Simulation summary

When alpha-Li2O (-1% biaxial strain in the (001) plane) is calculated with GW (G0W0 from PBEsol), the calculated minimum direct band gap is 8.067 eV.
When AlBP2 (space group R3m) is calculated with HSE06@PBE, the calculated minimum direct band gap is 2.360 eV.
When half-Heusler CoTiSb (at 2 GPa) is calculated with GGA-PBEsol, the calculated minimum direct band gap is 1.821 eV.
Experimentally, unstrained GaN (hexagonal, P63mc) has a band gap of 3.44 eV (298 K). When GaN (+1.6% biaxial strain in the (11-20) plane) is calculated with GW (G0W0 from PBE), the calculated minimum direct band gap is 2.800 eV.